First-principles data

CaPdPtAl$_{2}$ in P4/nmm by r²SCAN → average Bader volume of Ca 13.7 Å^3, average Bader volume of Pd 26.4 Å^3, average Bader volume of Pt 37.5 Å^3, average Bader volume of Al 8.1 Å^3
AgCoSe$_{2}$ in C2/m by r²SCAN → average Bader volume of Ag 25.2 Å^3, average Bader volume of Co 10.2 Å^3, average Bader volume of Se 22.4 Å^3